Calculated properties

- an NbOI2-type monolayer of TaOClBr (Cl and Br on alternate bridges, with the metals paired across Cl), in a form with no polar shift, on its own relaxed lattice: LDA (remark: not checked against measurements; it has no polar well) E_tot − E_tot(polar) 0.0 meV per 8-atom cell
- monolayer ZrOF2 (NbOI2 type), without the polar distortion, lattice held at that of the polar form: LDA (remark: not checked against measurements; it has no polar well) E_tot − E_tot(polar) 0.0 meV per 8-atom cell
- monolayer TaOI2 (NbOI2 type), without the polar distortion, lattice held at that of the polar form: LDA (remark: not checked against measurements; it has no polar well) E_tot − E_tot(polar) 0.0 meV per 8-atom cell